DFT results

Calculations on AlClIBr in P1 with r2SCAN+D4 (remark: doubtful: it includes the strain energy of another functional's geometry) yield an alloy formation enthalpy from the P1 parent compounds AlClBr₂ and AlClI₂ of 8.752 meV/atom.